Computed values

## NaMoO2 (space group P-1), (01-1) surface
DFT (r2SCAN) results
work function: 2.9 eV

## Ca2Rh3Sb (space group R-3m), (10-11) surface
DFT (r2SCAN) results
work function: 2.6 eV

## body-centered cubic Hg, (110) surface
DFT (r2SCAN) results
work function: 4.3 eV
experiment: Hg (solid, R-3m): work function 4.43 eV (polycrystal, 173 K)

## Sc2Ru3Si (space group P63/mmc), (10-12) surface
DFT (r2SCAN) results
work function: 3.6 eV

## SnSb2 (space group P-3m1), (01-11) surface
r²SCAN+rVV10 results
work function: 4.3 eV

## Ir2Sn3 (space group P-3m1), (01-11) surface
DFT (r2SCAN) results
work function: 4.4 eV

## ZrCu6Ga6 (space group Immm), (100) surface
DFT (r2SCAN) results
work function: 4.5 eV

## BaPt2Au (space group R-3m), (10-17) surface
DFT-PBEsol results
work function: 2.6 eV

## Zr5Si4 (space group P41212), (103) surface
DFT (r2SCAN) results
work function: 3.6 eV

## ZnMn4FeN6 (space group C2/m), (201) surface
DFT (r2SCAN) results
work function: 4.1 eV

## Ag3Cd3In (space group I4mm), (110) surface
DFT (r2SCAN) results
work function: 4.3 eV

## LiGa2Al (space group P4/mmm), (210) surface
DFT (r2SCAN) results
work function: 3.8 eV